First-principles data

At the PBEsol on HSE06 geometries level, Ru_i in diamond cubic Si (charge -1, spin 1/2, about D2d symmetry, nucleus: Si with 4 Si at 2.31 to 2.38 Å and 1 Ru at 2.44 Å, 2.44 Å from the atom with the most spin, mean of 4 alike) (remark: the isotropic part lacks core polarization) shows an isotropic ²⁹Si hyperfine coupling a of -6.84 MHz and an axial ²⁹Si hyperfine coupling b (A∥ = a + 2b) of -7.12 MHz.